First-principles data

When ordered CaTe0.5Se0.5 (P4mm) (P4mm chemical order, 33% hetero-pairs) is calculated with PBEsol+SOC (remark: doubtful: it includes the strain energy of another functional's geometry), the enthalpy of formation is -1.8 eV/atom.

When Bi4AgNd2Li (P-4m2) is calculated with PBE, the D(E) averaged from about 0.2 eV below to about 0.2 eV above EF is 1.237 states/eV per atom, the spin polarization near the Fermi level is 65.67 % and the largest atomic spin magnetic moment is 3.116 μB.

We ran LDA on Sn5CdO6 (Pmm2) (+1% biaxial strain in the (001) plane) (remark: doubtful) and found that its D(E) averaged from about 0.4 eV below to about 0.4 eV above EF is 0.124 states/eV per atom.

When WZ AlAs (-1.2% uniaxial strain parallel to [11-20]) is calculated with PBEsol, the cell parameter a is 4.009 angstrom, the lattice constant c is 6.601 angstrom, the ρ is 3.715 g/cm^3, the average nearest-neighbor distance is 2.449 angstrom, the smallest first-neighbour distance of arsenic is 2.449 angstrom and the longest As–X distance (X = first-shell neighbor) is 2.466 angstrom. In experiments on unstrained AlAs (cubic, F-43m), the density is 3.76 g/cm³ (300 K).

We ran PBE on Si2N2O (Cmc21) (-1.2% biaxial strain in the (001) plane) and found that its theoretical smallest direct gap is 5.060 eV.

When AlGaInP3 (Cm) (uniaxial ε_[010] = +1%, ε⊥ = 0) is calculated with PBEsol, the average electron effective mass is 0.36 m_e.

When B3AlP4 (P-4m2) is calculated with PBEsol, the cell parameter a is 3.321 angstrom, the lattice constant c is 9.786 angstrom, the ρ is 2.820 g/cm^3 and the average nearest-neighbor distance is 2.029 angstrom.

When ordered In0.75Al0.25Sb (R3m) is calculated with PBEsol, the average volume per atom is 33 Å³ per atom.

When a 2D form of InS is calculated with PBEsol, the average nearest-neighbor distance is 2.517 angstrom, the out-of-plane distance between the outermost atoms is 5.157 angstrom, the cell parameter a is 3.842 angstrom and the mean distance between the sulfur site and the 3 closest atoms is 2.517 angstrom.

We ran PET-OMat-S (machine-learned potential) on NiPd2PtSi4 (Pm) ((001) in-plane biaxial strain of -1.5%) and found that its average volume per atom is 14 Å³ per atom.

We ran PBEsol on TaZr2 (P3m1) and found that its ρ is 9.894 g/cm^3, its average nearest-neighbor distance is 2.892 angstrom, its cell parameter a is 4.825 angstrom, its lattice constant c is 12.10 angstrom and its average first-shell bond length around the Zr site is 3.156 angstrom.

We ran r²SCAN on MoKCsF6 (F-43m) (+2.4% uniaxial strain parallel to [111]) and found that its net spin moment is 0.2 Bohr magnetons per atom.